Computed values

Y2MoO10Se2 (P-1, #2); DFT (r2SCAN); C11: 158 GPa; C12: 50.5 GPa; C13: 61.3 GPa; C22: 128 GPa; C23: 61.5 GPa; C33: 115 GPa
AcAmN2 (R-3m); hybrid DFT (HSE06); computed VBM–CBM gap: 0.00 eV
PbCs2Cl2F2 (I4/mmm, #139); r2SCAN+rVV10; electric field gradient Vzz at Cs: 1.31 ×10²¹ V/m²; asymmetry parameter η of the Cs EFG tensor: 0.00; magnitude of the Cs quadrupole coupling constant: 0.108 MHz; highest nuclear quadrupole resonance frequency of cesium: 0.023 MHz; electric field gradient Vzz at Pb: -7.26 ×10²¹ V/m²; asymmetry parameter η of the Pb EFG tensor: 0.00
Bi8K2Se13 (C2/m, #12); r2SCAN+rVV10; E_form: -0.61 eV atom⁻¹
ordered ScSb0.5P0.5 (R-3m, #166); DFT (r2SCAN); mean Sc Bader volume: 11.4 Å3; mean Sb Bader volume: 35.6 Å3; mean P Bader volume: 29.1 Å3
CaLaMgTaO6 (Pc); DFT (r2SCAN); density of states effective mass for electrons: 2.5 m_0; effective density of states in the conduction band at 300 K: 9.7e+19 cm^-3; spacing of the two lowest CBs: 0.14 eV; mh: 7.4 m_0; hole density-of-states effective mass: 13 m_0; NV (300 K): 1.1e+21 cm^-3
CuIrBa2 (Amm2, #38); DFT (r2SCAN); Ba-5d N(EF) per eV per Ba atom: 0.19; Ir-5d N(EF) per eV per Ir atom: 0.28; Cu-3d N(EF) per eV per Cu atom: 0.099
FeCaBaN2 (C2/m, #12); DFT (r2SCAN); E_form: -0.76 eV atom⁻¹